formula & symmetry & functional & result & measured \\
\hline
CuInCr4Se8 & F-43m & r2SCAN & occupied Cr 3d band center relative to the valence band maximum -2.28 eV; number of electrons in occupied 4p states per Se atom 4.6; occupied Se 4p band center relative to the valence band maximum -3.11 eV & - \\
Ac$_4$FeOS$_6$ & Cm & r2SCAN & number of electrons in occupied 3d states per Fe atom 6.3; occupied Fe 3d band center relative to the valence band maximum -3.53 eV; number of electrons in occupied 6d states per Ac atom 1.4; occupied Ac 6d band center relative to the valence band maximum -3.25 eV; number of electrons in occupied 5f states per Ac atom 0.4; occupied Ac 5f band center relative to the valence band maximum -2.81 eV & - \\
Tm$_3$Cu$_4$Sn$_4$ & Immm & r2SCAN & real part of the dielectric function at 633 nm 5.3; imaginary permittivity ε″ at 633 nm 18 & - \\
Y$_5$PdTe$_4$ & I4/m & r2SCAN+rVV10 & number of electrons in occupied 4d states per Y atom 2.1; barycentre of the filled part of the Y 4d band referenced to the Fermi energy -2.70 eV; number of electrons in occupied 4d states per Pd atom 9.2; barycentre of the filled part of the Pd 4d band referenced to the Fermi energy -3.47 eV; number of electrons in occupied 5s states per Te atom 1.6; barycentre of the filled part of the Te 5s band referenced to the Fermi energy -12.45 eV & - \\
AuGeTe & Pmn2$_1$ & r2SCAN+rVV10 & worst-axis ρ$_{0λ}$ 109 ×10⁻¹⁶ Ω m² & - \\
NbMn$_4$P$_2$ & P4$_2$/mnm & r2SCAN & C$_{abs}$/V of a small sphere in water (400–700 nm) 12 μm²/μm³; C$_{abs}$/V of a small sphere in water (700–1350 nm) 4.3 μm²/μm³ & - \\
Li$_2$PdBr$_5$ & Cmcm & r2SCAN+rVV10 & average Bader volume of Li 3.9 Å3; average Bader volume of Pd 15.2 Å3; average Bader volume of Br 35.7 Å3 & - \\
ordered Mg$_{0.5}$Zn$_{1.5}$Cu & P6$_3$/mmc & r2SCAN & hyperbolic bandwidth 0.00 eV; average imaginary part of the interband relative permittivity (800–2500 nm) 38 & - \\
Y2Al3 & Immm & r2SCAN & formation energy per atom -0.5 eV atom⁻¹ & - \\
GeTe & P3m1 & HSE06 & computed band gap 0.0 eV & GeTe (amorphous): optical gap 0.5 eV (300 K, photon energy where absorption coefficient is 100 cm-1, optical absorption) \\
SrYAgS$_3$ & Pnma & r2SCAN & number of electrons in occupied 4d states per Ag atom 9.7; occupied Ag 4d band center relative to the valence band maximum -3.87 eV; number of electrons in occupied 4d states per Y atom 1.8; number of electrons in occupied 3p states per S atom 5.0; occupied S 3p band center relative to the valence band maximum -2.27 eV & - \\
Ra$_3$MnTa$_2$O$_9$ & P-3m1 & r2SCAN+U & magnitude of the Mn spin magnetic moment with spin-orbit coupling 4.30 μB & - \\